Ti2CS (P6_3/mmc), neutral Va_Ti defect, 32-site supercell; r²SCAN; N(E) within ~0.4 eV of EF: 0.324 states/eV per atom
ordered Sn0.25Ge0.75 (P-4m2), neutral Sn_Ge defect (next to 4 Ge), 32-site supercell; LDA; N(E) within ~0.4 eV of EF: 0.045 states/eV per atom
HfNb5N6 (P-6m2), O_N defect (site 3 of 3), 16.7% O substitution; PBEsol; N(E) within ~0.4 eV of EF: 0.286 states/eV per atom
Si2CGe (R3m), neutral C_Ge defect, +0.5% biaxial epitaxial strain on (0001) (ordered-phase indexing), 28-atom simulation cell; vdW-DF-C09; N(E) within ~0.4 eV of EF: 0.171 states/eV per atom
MgCu2-type ScAl2, Mg_Sc defect, 1 out of 8; PBE; N(E) within ~0.4 eV of EF: 0.509 states/eV per atom
ordered Zr0.5Ti0.5N (R-3m); PBE; N(E) within ~0.4 eV of EF: 0.379 states/eV per atom
Si4C3Ge (Amm2), As_Ge defect, 1 out of 4; LDA; N(E) within ~0.4 eV of EF: 0.104 states/eV per atom
VSiC2 (P6_3mc), neutral Va_C defect (next to 3 Si and 1 V), 32-site supercell; PBE; N(E) within ~0.4 eV of EF: 0.550 states/eV per atom
PtPdSi (P31m), neutral Va_Pd defect, 27-site supercell; LDA; N(E) within ~0.4 eV of EF: 0.220 states/eV per atom
Ti8Si7Ge (P2/m); LDA; N(E) within ~0.4 eV of EF: 0.606 states/eV per atom
Ta2NbC3 (P-3m1), neutral Va_Nb defect, 24-site supercell; PBE; N(E) within ~0.4 eV of EF: 0.284 states/eV per atom
TaWMoS6, Br substituting for S (next to 1 Ta and 2 W) in a sheet, 1 in 30; PBEsol; N(E) within ~0.4 eV of EF: 0.289 states/eV per atom